First-principles data

Crystal  Method  Remark  Migration energy along [1-210] [eV]  Migration energy along [10-1-1] [eV]  Lowest activation energy for migration along the boundary minus that in the bulk [eV]  Migration barrier in the easiest direction minus the bulk's, plus the segregation energy [eV]
diffusion of the pair of substitutional F and a vacancy on N sites along the (10-12) twin boundary in WC-type TaN  GGA-PBEsol  not checked against measurements  3.17  5.22  -0.36  -5.31